Simulation summary

At the r2SCAN on HSE06 geometries level, Ge on Si's site next to a vacancy of C in 4H-SiC (P63mc) (4H polytype, charge -1, spin 1/2, on the hexagonal site of C and the hexagonal site of Si, about C1 symmetry, nucleus: Si with 3 C at 1.91 to 2.02 Å and 1 Si at 2.56 Å, 2.96 Å from the atom with the most spin) (remark: the isotropic part lacks core polarization) shows an isotropic ²⁹Si hyperfine coupling a of 11.2 MHz and an axial ²⁹Si hyperfine coupling b (A∥ = a + 2b) of -2.35 MHz.
At the DD-PBE0 on HSE06 geometries level, Ge on Si's site next to interstitial Si in diamond cubic Si (Fd-3m) (charge -1, spin 1/2, about Cs symmetry, nucleus: Si with 4 Si at 2.35 to 2.36 Å, 4.33 Å from the atom with the most spin, mean of 2 alike) (remark: probably depends on the cell's size; sensitive to the k-mesh; the isotropic part lacks core polarization) shows an isotropic ²⁹Si hyperfine coupling a of -81.8 MHz and an axial ²⁹Si hyperfine coupling b (A∥ = a + 2b) of -1.73 MHz.
At the DD-PBE0 on HSE06 geometries level, Mg on Si's site in α-quartz SiO2 (P3221) (charge -1, spin 1/2, about C1 symmetry, nucleus: Si with 4 O at 1.56 to 1.64 Å, 3.65 Å from the atom with the most spin) (remark: HSE06, which gave the structure, may spread the hole too far; the isotropic part lacks core polarization) shows an isotropic ²⁹Si hyperfine coupling a of 0.36 MHz and an axial ²⁹Si hyperfine coupling b (A∥ = a + 2b) of -0.29 MHz.
At the hybrid DFT (HSE06) level, a substitutional As impurity at the Si site in β-silicon nitride (charge 0, spin 1/2, about Cs symmetry, nucleus: Si with 4 N at 1.73 Å, 3.13 Å from the atom with the most spin) (remark: this charge is never the stable one; the isotropic part lacks core polarization) shows an isotropic ²⁹Si hyperfine coupling a of -17.7 MHz and an axial ²⁹Si hyperfine coupling b (A∥ = a + 2b) of -1.50 MHz.